DFT results

GaAl2P2Sb in Imm2
functional: LDA
calculated bandgap energy: 0.74 eV